Simulation summary

Formula  Space group  Method  Result  measured
Ga₅IrY₃  #189  DFT (r2SCAN)  modulus of rigidity (G) 64.9 GPa; Young's modulus 159 GPa; ν 0.22; ρ 7.57 g/cm³; modulus of hydrostatic compression 95.1 GPa; universal anisotropy 0.23  -
C₆NbZr₅  #12  DFT (r2SCAN)  E_form -0.96 eV/atom  -
Gd5Sn3O  I4/mcm  DFT (r2SCAN)  ωp 1.74 eV; square root of the mean-square Fermi velocity 3.11 ×10⁵ m/s; figure of merit ρ0λ 53.7 ×10⁻¹⁶ Ω m²; plasma frequency along the direction where it is lowest 1.05 eV; highest plasma frequency ωp in any direction 2.00 eV; ρλ product along the best axis 41.5 ×10⁻¹⁶ Ω m²  -
Al₃InY₄  #123  DFT (r2SCAN)  ωp 3.20 eV; square root of the mean-square Fermi velocity 5.18 ×10⁵ m/s; figure of merit ρ0λ 28.3 ×10⁻¹⁶ Ω m²; plasma frequency along the direction where it is lowest 2.35 eV; highest plasma frequency ωp in any direction 3.55 eV; ρλ product along the best axis 23.0 ×10⁻¹⁶ Ω m²  -
Br₆CsIn₂Sc  #14  r²SCAN+rVV10  E_form -1.48 eV/atom  -
AlCl₆In₂K  #164  r²SCAN+rVV10  energy offset between the first and second valence bands 0.00 eV  -
C₁₀H₈Ag₃ClN₂O₄S₂  #15  r²SCAN+rVV10  volume 11.8 Å³/atom  -
Ta3Au4  I4/mmm  DFT (r2SCAN)  E_form -0.06 eV/atom  -
Br₆HgIn₂Na₂  #12  r²SCAN+rVV10 shifted to the HSE06 gap  refractive index in the long-wavelength limit 1.96; optical permittivity ε_opt 3.86; RI at 589 nm 2.07; birefringence in the long-wavelength limit 0.040; birefringence at a wavelength of 589 nm 0.078; direct optical absorption onset E_onset at 1 μm⁻¹ 2.98 eV  -
matlockite-type barium hydride bromide  -  r²SCAN+rVV10  modulus of rigidity (G) 18.8 GPa; Young's modulus 47.7 GPa; ν 0.27; ρ 4.85 g/cm³; modulus of hydrostatic compression 34.2 GPa; universal anisotropy 0.36  density = 4.73 g/cm³ (PbClF type, 298 K)
K3NaHf2O6  C2/m  DFT (r2SCAN)  minimum Hf–O interatomic distance 2.12 Å; minimum Na–O interatomic distance 2.40 Å; minimum K–O interatomic distance 2.56 Å  -
Au₄BaCa₂La  #166  DFT (r2SCAN)  E_form -0.80 eV/atom  -
InLa₅S₄  #87  r²SCAN+rVV10  real part of the relative permittivity at 633 nm -1.2; imaginary part of the relative permittivity at 633 nm 7.3  -
LiCuRhF6  C2/c  r²SCAN+U  energy above hull (E_hull) 11 meV per atom; ρ 4.93 g/cm³  -
Ca2SeS  P4/mmm  DFT (r2SCAN)  bulk-to-shear modulus ratio 1.43; P-wave velocity VP 5.81 km s⁻¹; speed of sound (transverse waves) 3.49 km s⁻¹; vm 3.86 km s⁻¹; Debye temperature 395 K; minimum lattice thermal conductivity 0.84 W m-1 K-1  -
Sc2RuPtGa4  Amm2  DFT (r2SCAN)  abs. cross section per particle volume (small sphere in water, 400–700 nm) 16 μm²/μm³; abs. cross section per particle volume (small sphere in water, 700–1350 nm) 5.9 μm²/μm³  -
Ir₅NiRu₄  #123  DFT (r2SCAN)  number of electrons in occupied 3d states per Ni atom 8.7; mean energy of the filled nickel 3d states measured from the Fermi level -2.01 eV; number of electrons in occupied 4d states per Ru atom 7.2; mean energy of the filled ruthenium 4d states measured from the Fermi level -3.34 eV; number of electrons in occupied 5d states per Ir atom 7.8; mean energy of the filled iridium 5d states measured from the Fermi level -3.83 eV  -
CuTiZn₁₁  #12  DFT (r2SCAN)  D(EF) 0.23 per eV per atom  -
CrMnN₂  #122  DFT (r2SCAN)  magnetic moment at the N site -0.07 μ_B  -
Ni₄ScSn  #216  DFT (r2SCAN)  mean Bader charge on scandium atoms 1.56 e; mean Bader charge on nickel atoms -0.43 e; mean Bader charge on tin atoms 0.16 e  -
lanthanum sesquitelluride  #62  r²SCAN+rVV10  computed VBM–CBM gap 0.37 eV  La2Te3 (I-43d): band gap = 1.4 eV
C₁₆H₁₃BrO₂  #4  r²SCAN+rVV10  energy offset between the first and second valence bands 0.00 eV  -
Al₄FeO₇  #63  r²SCAN+U  volume 11.4 Å³/atom  -
B₄TaU  #191  DFT (r2SCAN)  shortest B–B distance 1.78 Å; minimum Ta–B interatomic distance 2.44 Å; minimum U–B interatomic distance 2.69 Å  -